Computed values

r2SCAN+rVV10 run on clean Si(001)-2×1, neutral S atom on Si's site, 2.36 nm² cell (remark: its electronic state is in doubt; the reference's carrier lies at the surface, so it depends on that one's depth) finished: average length of the S–host bonds in the third atomic layer, directly beneath a dimer row = 2.38 Å, mean S–host bond length in the fourth atomic layer (between the dimer rows) = 2.46 Å